compound  system  theory  remark  result
clean (010) face of orthorhombic NiSi (Pnma, shortest axis b)  O atom (bonded to 2 Si of the surface) of reacted N2O (split into N2 (on Ni) and O (on Si)), θ = 0.89 nm⁻²  r2SCAN ΔSCF on r2SCAN+rVV10 geometries  its lab check passed, but had no case like this; the thin slab distorts; the surface is metastable, as it has a lower form; other products may be lower  EB(O 1s) (EF = 0, calibrated to one experimental line) 530.45 eV
amorphous SiO2 with 4.1 OH per nm²  O atom (in a molecule with no bond to the surface; bonded to C and Si; accepting an H bond from O; one of 2 alike) of intact adsorbed SiPh(OMe)3, coverage 0.69 per nm²  PBEsol ΔSCF on r2SCAN+rVV10 geometries  its lab check passed, but had no case like this; one small patch, and a learned potential made the glass; the surface is metastable, as it has a lower form  O 1s XPS peak position on a binding-energy scale zeroed at the adsorbate-free surface's vacuum level and calibrated with one measured line 538.28 eV; O 1s binding energy shift relative to the substrate peak 0.12 eV
hydroxylated monoclinic HfO2(-111), with 2.3 terminal OH and 2.3 bridging OH per nm²  surface O atom (bonded to H and Hf, and to Hf of the adsorbate; donating an H bond to Br; 0.1 Å above the adsorbate-free surface's top heavy atom) beside reacted HfBr4 (split into Br3Hf (on Hf and O) and Br (on Hf)), coverage 0.76 per nm²  HSE06 ΔSCF on r2SCAN+rVV10 geometries  its lab check passed, but had no case like this; other products may be lower  O 1s XPS peak position on a binding-energy scale zeroed at the adsorbate-free surface's vacuum level and calibrated with one measured line 536.66 eV; O 1s binding energy shift relative to the substrate peak 1.46 eV
hydroxylated α-Al2O3(0001), with 15.3 bridging OH per nm²  surface O atom (bonded to 2 Al, and to B of the adsorbate; 0.1 Å above the adsorbate-free surface's top heavy atom; one of 2 alike) beside the adsorbed product of the step O-H* + O-BCl2* → (O)2BCl* + HCl (earlier: BCl3 binds at O-H and loses Cl as HCl), coverage 0.73 per nm²  r2SCAN ΔSCF on r2SCAN+rVV10 geometries  its lab check passed, but had no case like this; the product may have lower forms  O 1s XPS peak position on a binding-energy scale zeroed at the adsorbate-free surface's vacuum level and calibrated with one measured line 535.49 eV; O 1s binding energy shift relative to the substrate peak 1.25 eV; initial-state component of the O 1s binding energy shift with respect to the substrate line 0.77 eV; final-state component of the O 1s CLS (referenced to the substrate line) 0.48 eV
Si(100)-(2×1) with the dangling bond of every dimer atom saturated by one H  O atom (in C5H3F6O2; bonded to C, and to Si of the surface; accepting an H bond from O) of reacted hexafluoroacetylacetone (enol) (turned into C5H3F6O2 (with H from the slab, on Si)), θ = 0.85 nm⁻²  PBEsol ΔSCF on r2SCAN+rVV10 geometries  its lab check passed, but had no case like this; other products may be lower  O 1s XPS peak position on a binding-energy scale zeroed at the adsorbate-free surface's vacuum level and calibrated with one measured line 537.08 eV
amorphous HfO2 between Ti3AlC(001) electrodes  O atom (bonded to 2 Hf at 2.00 to 2.03 Å and 1 Ti at 2.00 Å; 2.8 Å from the defect's centre; 2.0 Å into the amorphous HfO2 from the electrode's outer plane) at an O vacancy (1.8 Å into the amorphous HfO2 from the electrode's outer plane) in a stack  PBEsol ΔSCF on r2SCAN geometries  atoms' shifts narrowly missed their lab check; one small model of the interface; the stack's own moments are left out; the oxide's binding energies are probably too high  EB(O 1s) relative to EF, calibrated to one measured peak 530.95 eV
bare Ru(0001)  O atom (in C4CrO4; bonded to C, and to Ru of the surface; O-C 1.21 Å, O-surface Ru 2.24 Å) of reacted Cr(CO)6 (split into C4CrO4 (on Ru) and 2 × CO (on Ru)), coverage 0.99 per nm²  PBEsol ΔSCF on r2SCAN+rVV10 geometries  its lab check passed, but had no case like this; other products may be lower  EB(O 1s) (EF = 0, calibrated to one experimental line) 531.46 eV
Mo(110)-(2×1)-O (θ = 1/2, 3-fold hollow sites)  surface O atom (bonded to 3 Mo, and to Ti of the adsorbate; 0.2 Å above the adsorbate-free surface's top heavy atom; one of 2 alike) beside the adsorbed product of the step TiCl4 → TiCl3* + Cl*, θ = 0.89 nm⁻²  RPBE ΔSCF on r2SCAN+rVV10 geometries  its lab check passed, but had no case like this; the product may have lower forms  EB(O 1s) (EF = 0, calibrated to one experimental line) 530.92 eV
bare monoclinic ZrO2(-111)  surface O atom (bonded to 3 Zr, and to Hf of the adsorbate; 0.4 Å below the adsorbate-free surface's top heavy atom) beside intact adsorbed HfCl4, coverage 0.75 per nm²  PBEsol ΔSCF on r2SCAN+rVV10 geometries  its lab check passed, but had no case like this; partly dissociated, with a bond stretched by over 18%  O 1s XPS peak position on a binding-energy scale zeroed at the adsorbate-free surface's vacuum level and calibrated with one measured line 535.54 eV; O 1s binding energy shift relative to the substrate peak 0.20 eV
(111)-oriented bixbyite In2O3 with a bare surface  O atom (in C5H7O2; bonded to C, and to In of the surface; one of 2 alike) of reacted acetylacetone (enol) (split into C5H7O2 (on In) and H (on O)), θ = 0.56 nm⁻²  PBEsol ΔSCF on r2SCAN+rVV10 geometries  other products may be lower  O 1s XPS peak position on a binding-energy scale zeroed at the adsorbate-free surface's vacuum level and calibrated with one measured line 536.76 eV; O 1s binding energy shift relative to the substrate peak 1.65 eV
(0001) face of SiC (4H polytype) in which every outermost silicon atom carries one hydrogen atom  O atom (in OH; bonded to H, and to Si of the surface; donating an H bond to N) of reacted N2O (split into N2 (with no bond to the surface) and OH (with H from the slab, on Si)), θ = 1.02 nm⁻²  PBEsol ΔSCF on r2SCAN+rVV10 geometries  other products may be lower  O 1s XPS peak position on a binding-energy scale zeroed at the adsorbate-free surface's vacuum level and calibrated with one measured line 537.12 eV